Task: estimate the DFT-r2SCAN result for Co$_{2}$Rh$_{4}$Ir$_{3}$ in C2/m, #12.
Answer: states at the Fermi level per eV per atom of its element (Co 3d) 1.01, states at the Fermi level per eV per atom of its element (Rh 4d) 0.94 and states at the Fermi level per eV per atom of its element (Ir 5d) 0.82

Q: What does DFT-r2SCAN give for La$_{5}$Ni$_{5}$Cu$_{2}$ in C2/m, #12?
A: The states at the Fermi level per eV per atom of its element (La 5d) is 0.81, the states at the Fermi level per eV per atom of its element (La 4f) is 0.086, the states at the Fermi level per eV per atom of its element (Ni 3d) is 0.38 and the states at the Fermi level per eV per atom of its element (Cu 3d) is 0.099.

Q: What does DFT-r2SCAN give for SrVGe$_{3}$ in P6$_{3}$/mmc, #194?
A: The states at the Fermi level per eV per atom of its element (Sr 4d) is 0.096, the states at the Fermi level per eV per atom of its element (V 3d) is 1.17, the states at the Fermi level per eV per atom of its element (Ge 4s) is 0.015 and the states at the Fermi level per eV per atom of its element (Ge 4p) is 0.17.

Task: estimate the DFT-r2SCAN result for CaPt$_{4}$Zn$_{4}$ in P4$_{2}$/nmc, #137.
Answer: states at the Fermi level per eV per atom of its element (Ca 3d) 0.29, states at the Fermi level per eV per atom of its element (Pt 5d) 0.26 and states at the Fermi level per eV per atom of its element (Zn 3d) 0.009

Q: What does DFT-r2SCAN give for Y$_{5}$Pd$_{4}$Si$_{6}$ in Immm, #71?
A: The states at the Fermi level per eV per atom of its element (Y 4d) is 0.40, the states at the Fermi level per eV per atom of its element (Pd 4d) is 0.11 and the states at the Fermi level per eV per atom of its element (Si 3p) is 0.16.

Task: estimate the DFT-r2SCAN result for ZrMn12 in C2.
Answer: states at the Fermi level per eV per atom of its element (Zr 4d) 0.64 and states at the Fermi level per eV per atom of its element (Mn 3d) 0.43

Task: estimate the DFT-r2SCAN result for LaPtO$_{3}$ in P2$_{1}$/m, #11.
Answer: states at the Fermi level per eV per atom of its element (La 5d) 0.035, states at the Fermi level per eV per atom of its element (La 4f) 0.021, states at the Fermi level per eV per atom of its element (Pt 5d) 0.53 and states at the Fermi level per eV per atom of its element (O 2p) 0.19

Task: estimate the DFT-r2SCAN result for Mg$_{2}$Ag$_{5}$Au in Pbam, #55.
Answer: states at the Fermi level per eV per atom of its element (Ag 4d) 0.042 and states at the Fermi level per eV per atom of its element (Au 5d) 0.064

Q: What does DFT-r2SCAN give for SrAuIn$_{2}$ in P2$_{1}$/m, #11?
A: The states at the Fermi level per eV per atom of its element (Sr 4d) is 0.41, the states at the Fermi level per eV per atom of its element (Au 5d) is 0.073, the states at the Fermi level per eV per atom of its element (In 5s) is 0.037 and the states at the Fermi level per eV per atom of its element (In 5p) is 0.43.

Q: What does DFT-r2SCAN give for Ge$_{11}$Si$_{18}$P$_{3}$ in P1, #1?
A: The states at the Fermi level per eV per atom of its element (Ge 4s) is 0.072, the states at the Fermi level per eV per atom of its element (Ge 4p) is 0.11, the states at the Fermi level per eV per atom of its element (Si 3p) is 0.13 and the states at the Fermi level per eV per atom of its element (P 3p) is 0.13.

Task: estimate the r²SCAN+U+rVV10 result for RbCu$_{2}$NiCl$_{8}$ in P$\bar{3}$, #147.
Answer: states at the Fermi level per eV per atom of its element (Cu 3d) 0.40, states at the Fermi level per eV per atom of its element (Ni 3d) 0.21 and states at the Fermi level per eV per atom of its element (Cl 3p) 0.58

Task: estimate the DFT-r2SCAN result for Ba$_{2}$SrIr$_{3}$O$_{12}$ in Cm, #8.
Answer: states at the Fermi level per eV per atom of its element (Ba 5d) 0.062, states at the Fermi level per eV per atom of its element (Sr 4d) 0.040, states at the Fermi level per eV per atom of its element (Ir 5d) 0.90 and states at the Fermi level per eV per atom of its element (O 2p) 0.27

Task: estimate the DFT-r2SCAN result for MgMn$_{3}$Pt$_{12}$ in P4/mmm, #123.
Answer: states at the Fermi level per eV per atom of its element (Mn 3d) 0.22 and states at the Fermi level per eV per atom of its element (Pt 5d) 0.81

Task: estimate the DFT-r2SCAN result for HfNb2As in Cmcm.
Answer: states at the Fermi level per eV per atom of its element (Hf 5d) 0.42, states at the Fermi level per eV per atom of its element (Nb 4d) 0.58, states at the Fermi level per eV per atom of its element (As 4s) 0.007 and states at the Fermi level per eV per atom of its element (As 4p) 0.045

Q: What does DFT-r2SCAN give for TiNi$_{4}$Rh in P6/mmm, #191?
A: The states at the Fermi level per eV per atom of its element (Ti 3d) is 0.28, the states at the Fermi level per eV per atom of its element (Ni 3d) is 1.09 and the states at the Fermi level per eV per atom of its element (Rh 4d) is 0.38.

Task: estimate the DFT-r2SCAN result for Ag$_{3}$Au$_{3}$In$_{2}$ in Pmmm, #47.
Answer: states at the Fermi level per eV per atom of its element (Ag 4d) 0.048, states at the Fermi level per eV per atom of its element (Au 5d) 0.075, states at the Fermi level per eV per atom of its element (In 5s) 0.10 and states at the Fermi level per eV per atom of its element (In 5p) 0.47

Task: estimate the DFT-r2SCAN result for Sc$_{5}$Ru$_{4}$Rh in P4/mmm, #123.
Answer: states at the Fermi level per eV per atom of its element (Sc 3d) 0.40, states at the Fermi level per eV per atom of its element (Ru 4d) 0.57 and states at the Fermi level per eV per atom of its element (Rh 4d) 0.27

Task: estimate the DFT-r2SCAN result for MgNiPt2 in I4/mmm.
Answer: states at the Fermi level per eV per atom of its element (Ni 3d) 1.20 and states at the Fermi level per eV per atom of its element (Pt 5d) 0.39

Task: estimate the DFT-r2SCAN result for MgNi$_{7}$P$_{2}$ in I4/mmm, #139.
Answer: states at the Fermi level per eV per atom of its element (Ni 3d) 0.43 and states at the Fermi level per eV per atom of its element (P 3p) 0.28

Q: What does DFT-r2SCAN give for EuTl3 in Pm-3m?
A: The states at the Fermi level per eV per atom of its element (Eu 5d) is 0.68, the states at the Fermi level per eV per atom of its element (Eu 4f) is 0.62, the states at the Fermi level per eV per atom of its element (Tl 6s) is 0.075 and the states at the Fermi level per eV per atom of its element (Tl 6p) is 0.46.

Task: estimate the DFT-r2SCAN result for Ti$_{5}$NbRu$_{6}$ in Immm, #71.
Answer: states at the Fermi level per eV per atom of its element (Ti 3d) 0.30, states at the Fermi level per eV per atom of its element (Nb 4d) 0.36 and states at the Fermi level per eV per atom of its element (Ru 4d) 0.14

Task: estimate the DFT-r2SCAN result for Ca$_{13}$Rh$_{2}$ in P$\bar{1}$, #2.
Answer: states at the Fermi level per eV per atom of its element (Ca 3d) 0.64 and states at the Fermi level per eV per atom of its element (Rh 4d) 0.10

Task: estimate the DFT-r2SCAN result for Y$_{3}$RhPt$_{2}$Zn$_{2}$In in Amm2, #38.
Answer: states at the Fermi level per eV per atom of its element (Y 4d) 0.99, states at the Fermi level per eV per atom of its element (Rh 4d) 0.57, states at the Fermi level per eV per atom of its element (Pt 5d) 0.19, states at the Fermi level per eV per atom of its element (Zn 3d) 0.010, states at the Fermi level per eV per atom of its element (In 5s) 0.047 and states at the Fermi level per eV per atom of its element (In 5p) 0.92

Task: estimate the DFT-r2SCAN result for BaCuP in P$\bar{6}$m2, #187.
Answer: states at the Fermi level per eV per atom of its element (Ba 5d) 0.13, states at the Fermi level per eV per atom of its element (Cu 3d) 0.015 and states at the Fermi level per eV per atom of its element (P 3p) 0.042

Q: What does DFT-r2SCAN give for ZrNb$_{2}$Pd$_{9}$ in I4/mmm, #139?
A: The states at the Fermi level per eV per atom of its element (Zr 4d) is 0.53, the states at the Fermi level per eV per atom of its element (Nb 4d) is 0.82 and the states at the Fermi level per eV per atom of its element (Pd 4d) is 0.13.

Task: estimate the DFT-r2SCAN result for Ta3NbIn2C2 in P3m1.
Answer: states at the Fermi level per eV per atom of its element (Ta 5d) 0.67, states at the Fermi level per eV per atom of its element (Nb 4d) 0.73, states at the Fermi level per eV per atom of its element (In 5s) 0.004, states at the Fermi level per eV per atom of its element (In 5p) 0.12 and states at the Fermi level per eV per atom of its element (C 2p) 0.062

Task: estimate the DFT-r2SCAN result for YAu$_{2}$In$_{2}$ in Pmmn, #59.
Answer: states at the Fermi level per eV per atom of its element (Y 4d) 0.41, states at the Fermi level per eV per atom of its element (Au 5d) 0.049, states at the Fermi level per eV per atom of its element (In 5s) 0.061 and states at the Fermi level per eV per atom of its element (In 5p) 0.21

Task: estimate the DFT-r2SCAN result for HoMn2 in P63/mmc.
Answer: states at the Fermi level per eV per atom of its element (Ho 5d) 0.75 and states at the Fermi level per eV per atom of its element (Mn 3d) 0.52

Q: What does DFT-r2SCAN give for CaMg$_{9}$Rh$_{2}$ in I4$_{1}$/amd, #141?
A: The states at the Fermi level per eV per atom of its element (Ca 3d) is 0.60 and the states at the Fermi level per eV per atom of its element (Rh 4d) is 0.41.

Q: What does DFT-r2SCAN give for chromium(III) telluride (Cr$_{2}$Te$_{3}$) in P$\bar{3}$1c, #163?
A: The states at the Fermi level per eV per atom of its element (Cr 3d) is 0.24, the states at the Fermi level per eV per atom of its element (Te 5s) is 0.018 and the states at the Fermi level per eV per atom of its element (Te 5p) is 0.19.

Task: estimate the DFT-r2SCAN result for Cu9Au2Ge in P4/mmm.
Answer: states at the Fermi level per eV per atom of its element (Cu 3d) 0.11, states at the Fermi level per eV per atom of its element (Au 5d) 0.084, states at the Fermi level per eV per atom of its element (Ge 4s) 0.098 and states at the Fermi level per eV per atom of its element (Ge 4p) 0.55

Q: What does r²SCAN+rVV10 give for Ba$_{6}$Au$_{2}$NS in P2$_{1}$/c, #14?
A: The states at the Fermi level per eV per atom of its element (Ba 5d) is 0.80, the states at the Fermi level per eV per atom of its element (Au 5d) is 0.036, the states at the Fermi level per eV per atom of its element (N 2p) is 0.18 and the states at the Fermi level per eV per atom of its element (S 3p) is 0.086.